Simulation summary

Q: What does r2SCAN+rVV10 give for NbTl3S4 (I-43m)?
A: The EFG tensor eigenvalue V_zz for Tl is -13.9 ×10²¹ V/m², the asymmetry parameter η of the Tl EFG tensor is 0.00, the EFG tensor eigenvalue V_zz for Nb is 0.00 ×10²¹ V/m², the EFG tensor eigenvalue V_zz for S is -2.32 ×10²¹ V/m², the asymmetry parameter η of the S EFG tensor is 0.00 and the abs(C_Q) for S is 3.90 MHz.

Q: What does DFT (r2SCAN) give for Ag3Te2 (Ibam)?
A: The electron occupation of the 4d subshell per silver atom is 9.9, the occupied Ag 4d band center relative to the Fermi level is -4.37 eV, the electron occupation of the 5s subshell per tellurium atom is 1.9, the occupied Te 5s band center relative to the Fermi level is -11.35 eV, the electron occupation of the 5p subshell per tellurium atom is 4.6 and the occupied Te 5p band center relative to the Fermi level is -2.78 eV.

Task: estimate the r2SCAN+U result for CaFe2O4 (Fd-3m).
Answer: splitting between the top valence band and the next same-spin band 0.00 eV

Q: What does r2SCAN+U give for AuMnAgO4 (Imma)?
A: The band-gap shift per unit pressure is 16.0 meV/GPa, the computed ∂E_g/∂(ln V) is -2.05 eV, the computed dE_g^dir/d ln V is -2.04 eV, the logarithmic derivative of the magnetic moment with respect to volume is 0.47 and the K is 127 GPa.

Q: What does r2SCAN + spin-orbit coupling give for I-copper tungsten sulfide?
A: The valence-band spin splitting is 0.00 meV, the linear-in-k valence-band spin-splitting parameter is 0.06 eV Å, the spin splitting of the conduction band is 35 meV and the k-linear conduction-band spin-splitting coefficient is 0.36 eV Å.

Task: estimate the DFT (r2SCAN) result for the 121Sb Mössbauer spectrum of Pb2TmSbO6 (C2/c).
Answer: Sb isomer shift relative to InSb 8.36 mm/s, Sb Mössbauer quadrupole coupling constant e²qQ -1.39 mm/s, EFG tensor eigenvalue V_zz for Sb 3.17 ×10²¹ V/m² and asymmetry parameter η of the Sb EFG tensor 0.31

Q: What does DFT (r2SCAN) give for Cu2Mg2Ge (C2/c)?
A: The Cu–Ge nearest-neighbor distance is 2.47 angstrom and the Mg–Cu nearest-neighbor distance is 2.71 angstrom.

Q: What does DFT (r2SCAN) give for GaRhCrTi (F-43m)?
A: The ħω_p is 2.86 eV, the r.m.s. Fermi speed is 2.43 ×10⁵ m/s, the ρλ is 15.6 ×10⁻¹⁶ Ω m² and the degree of spin polarization of the current is 63 %.